Computed values

Task: estimate the r²SCAN on HSE06 geometries result for the complex formed by H in an interstitial position and Mg substituting for Si in 4H-silicon carbide (4H polytype, charge +1, spin 1, on the quasi-cubic site of Si, about Cs symmetry, nucleus: Si with 4 C at 1.87 to 1.89 Å, 1.87 Å from the atom with the most spin, mean of 2 alike).
Answer: net unpaired spin inside the atomic Voronoi polyhedron 0.006 electrons

Task: estimate the scalar-relativistic LDA result for an isolated pair of neutral Rb and Ba atoms (lowest electronic state found, head-on collision, by centre-of-mass energy) (remark: not checked against measurements).
Answer: turning-point distance for a collision energy of 1000 eV 0.699 angstrom and turning-point distance for a collision energy of 3000 eV 0.4939 angstrom

Task: estimate the transition-state theory on ωB97M-V//r²SCAN+rVV10 result for the reaction [C6H6N]* + Ru(tmm)(CO)3 → [C6H6N]Ru(tmm)(CO)2* + CO (Ru(tmm)(CO)3 = tricarbonyl(trimethylenemethane)ruthenium) at a full inhibitor layer of aniline (bound by aniline + OH* → C6H6N* + H2O; 4.5 per nm²), less one molecule per cell, on a-Al$_2$O$_3$ with an OH site density of 7.2 sites/nm² (1.11 nm² periodic slab, gas held at 10 Pa) (remark: not checked against measurements; an unconfirmed saddle; one patch of a glass that a learned potential made; the slab has a lower form; with estimated vibrations).
Answer: log10 of net reaction events per site per second at 150 °C, disregarding competing reactions -14.0, log10 of net reaction events per site per second at 250 °C, disregarding competing reactions -11.7 and log10 of net reaction events per site per second at 350 °C, disregarding competing reactions -10.1

Q: What does PBEsol give for Cu3Al (space group Pmmn) (r2SCAN structure, axes a < c < b)?
A: The ρλ along the a axis at constant λ is 6.80 ×10⁻¹⁶ Ω m², the resistivity–mean free path product for transport along b, constant-λ approximation is 8.39 ×10⁻¹⁶ Ω m², the c-axis ρ₀λ figure of merit in the constant-mean-free-path approximation is 7.78 ×10⁻¹⁶ Ω m² and the product of bulk resistivity and electron mean free path ρ$_{0λ}$ (constant λ, conductivity averaged over directions) is 7.60 ×10⁻¹⁶ Ω m².